Simulation summary

Task: estimate the PET-OMat-S (machine-learned potential) result for the tetragonal W8Nb (100) surface in I4/mmm, #139 (4.8 Å film).
Answer: surface energy σ 3.91 J/m^2

Task: estimate the PBEsol result for the (11-20) surface of In5NP2Sb2 in R3m (4.2 Å film).
Answer: surface energy σ 0.29 J/m^2

Task: estimate the HSE06 result for the trigonal Ni2PdCo (11-20) surface in P3m1, #156 (7.7 Å film) (remark: doubtful: it includes the strain energy of another functional's geometry).
Answer: surface energy σ 1.39 J/m^2

Q: What does r²SCAN+rVV10 give for the trigonal GaCrTaC (11-20) surface in P-3m1, #164 (7.5 Å film) (remark: doubtful: it includes the strain energy of another functional's geometry)?
A: The surface energy σ is 2.53 J/m^2.

Task: estimate the PBEsol result for the cubic CuNiYLa (110) surface in F-43m, #216 (7.3 Å film).
Answer: surface energy σ 1.01 J/m^2

Task: estimate the PBEsol result for the rhombohedral SnLiS2 (10-10) surface in R-3m, #166 (6.5 Å film).
Answer: surface energy σ 0.44 J/m^2

Task: estimate the PBEsol result for the (10-10) surface of La6InSn2 in P-62m (22.6 Å film).
Answer: surface energy σ 0.99 J/m^2

Q: What does r²SCAN+D3(BJ)-ATM give for the monoclinic MoV10 (100) surface in C2/m, #12 (10.6 Å film)?
A: The surface energy σ is 3.22 J/m^2.

Task: estimate the SCAN+rVV10 result for the tetragonal SnSrRb2Te4 (001) surface in I-42m, #121 (19.9 Å film) (remark: doubtful: it includes the strain energy of another functional's geometry).
Answer: surface energy σ 0.55 J/m^2

Task: estimate the PET-MAD-S 1.6+D3(BJ) (machine-learned potential) result for the monoclinic GaInPSb (010) surface in Cm, #8 (8.5 Å film).
Answer: surface energy σ 0.65 J/m^2

Q: What does HISS+SOC give for the trigonal Ca2RaAs2 (11-20) surface in P-3m1, #164 (12.2 Å film) (remark: doubtful: it includes the strain energy of another functional's geometry)?
A: The surface energy σ is 0.73 J/m^2.

Q: What does r2SCAN give for the monoclinic IrCaB (100) surface in C2/m, #12 (10.4 Å film)?
A: The surface energy σ is 1.90 J/m^2.

Task: estimate the HSE03 result for the (001) surface of InRhO3 in Pnma (10.5 Å film) (remark: doubtful: it includes the strain energy of another functional's geometry).
Answer: surface energy σ 1.55 J/m^2

Task: estimate the PBEsol result for the rhombohedral ScLuO2 (11-20) surface in R-3m, #166 (6.9 Å film).
Answer: surface energy σ 1.13 J/m^2

Q: What does PBEsol give for the (11-20) surface of SrHOCl in P63mc (8.2 Å film)?
A: The surface energy σ is 0.47 J/m^2.

Task: estimate the optB88-vdW result for the (11-20) surface of Mg6Pd2Cu in P-3m1 (9.1 Å film) (remark: doubtful: it includes the strain energy of another functional's geometry).
Answer: surface energy σ 0.88 J/m^2

Q: What does HSE06 give for the tetragonal ZnCd4S4Te (100) surface in I-4m2, #119 (6.2 Å film) (remark: doubtful: the cells may differ in a second way, such as a distortion that only some of them made, so their differences needn't come from the stated change)?
A: The surface energy σ is 0.37 J/m^2.

Task: estimate the HSE06 result for the orthorhombic AlInS2 (010) surface in Ima2, #46 (13.5 Å film).
Answer: surface energy σ 0.38 J/m^2

Task: estimate the PET-OMat-S (machine-learned potential) result for the tetragonal MnMgP (100) surface in P4/nmm, #129 (5.6 Å film).
Answer: surface energy σ 1.21 J/m^2

Task: estimate the HSE06 result for the orthorhombic PdCrAs (001) surface in Pnma, #62 (7.5 Å film) (remark: doubtful: it includes the strain energy of another functional's geometry).
Answer: surface energy σ 1.20 J/m^2

Task: estimate the r²SCAN+rVV10 result for the monoclinic Sn7Au2Ni4 (100) surface in C2/m, #12 (13.2 Å film).
Answer: surface energy σ 1.13 J/m^2

Task: estimate the r2SCAN result for the (001) surface of BaAgSi in P213 (13.6 Å film).
Answer: surface energy σ 0.80 J/m^2

Task: estimate the r2SCAN result for the (010) surface of SnPtS2Te2 in Imm2 (7.8 Å film).
Answer: surface energy σ 0.36 J/m^2

Task: estimate the HSE06 result for the (010) surface of Li2PbO3 in C2/c (9.3 Å film).
Answer: surface energy σ 1.37 J/m^2

Q: What does r²SCAN+rVV10+SOC give for the (001) surface of YCoAl2 in Cmcm (7.0 Å film) (remark: doubtful: it includes the strain energy of another functional's geometry)?
A: The surface energy σ is 1.83 J/m^2.

Task: estimate the PET-MAD-S 1.6 (machine-learned potential) result for the monoclinic MoNaO3F (010) surface in P21/m, #11 (3.7 Å film).
Answer: surface energy σ 0.35 J/m^2

Task: estimate the PBEsol result for the hexagonal Ag6Y2Ca (10-10) surface in P6/mmm, #191 (21.0 Å film).
Answer: surface energy σ 1.18 J/m^2

Task: estimate the PET-OMAD-S (machine-learned potential) result for the monoclinic Al2Au8Mg (001) surface in C2/m, #12 (12.4 Å film).
Answer: surface energy σ 1.13 J/m^2

Task: estimate the r2SCAN result for the orthorhombic TiNi (100) surface in Pnma, #62 (10.2 Å film).
Answer: surface energy σ 2.34 J/m^2

Q: What does PBEsol give for the (110) surface of Pt2NiAg in P4/mmm (3.9 Å film)?
A: The surface energy σ is 2.10 J/m^2.

Q: What does PBEsol give for the (010) surface of SrCa2Au in Pnma (5.0 Å film)?
A: The surface energy σ is 0.50 J/m^2.

Task: estimate the r2SCAN result for the monoclinic Ga6Ag5Mg (010) surface in C2/m, #12 (8.8 Å film).
Answer: surface energy σ 0.72 J/m^2